V2AlC (P63/mmc), Pd on V's site by DFT-r2SCAN -> magnetic moment on the Pd atom 0 μ_B, relaxation volume 4.3 Å³, nearest Pd–C separation 2.28 Å, nearest Pd–Al separation 2.51 Å, nearest Pd–V separation 2.91 Å